DFT results

Compound & Space group & Case & Functional & Remark & Result \\
\hline
Zn$_3$SiGe$_2$N$_6$ & C2/m & - & PBEsol & doubtful & hole mass (harmonic mean over directions) 0.647 m_e \\
MgZnO$_2$ & Cm & +4.5% strain along [010], no Poisson relaxation & r2SCAN+rVV10 & - & hole mass (harmonic mean over directions) 1.230 m_e \\
WMoO$_4$ & P$\bar{6}$m2 & - & LDA & - & hole mass (harmonic mean over directions) 0.464 m_e \\
Sn$_2$S$_3$Se & P3m1 & under biaxial strain of -1% in the (0001) plane & optB88-vdW & - & hole mass (harmonic mean over directions) 0.590 m_e; energy relative to the unstrained cell 1.991 meV/atom; mean in-plane stress, positive in tension -1.319 GPa \\